Crystal & Space group & Case & Theory & Remark & Result \\
\hline
Pb6SSe3Te2 & C2/m & neutral Se-on-Pb antisite (site 2 of 2), 36-atom cell, from the pure elements & r2SCAN+rVV10 & doubtful & E_f 1.94 eV \\
ZrS & - & (100) film, about 9 Å thick, with Te for the outermost S & rVV10 & - & WF 4.11 eV \\
HgP2 & P43212, #96 & - & r2SCAN+SOC & doubtful: it includes the strain energy of another functional's geometry & formation energy -0.04 eV/atom \\
Ba2SrReO6 & C2/m & neutral Cu interstitial, 30-atom cell, from the pure elements & r2SCAN & doubtful: the cells may be in different spin or electronic states, so their differences needn't come from the stated change & E_f 2.66 eV \\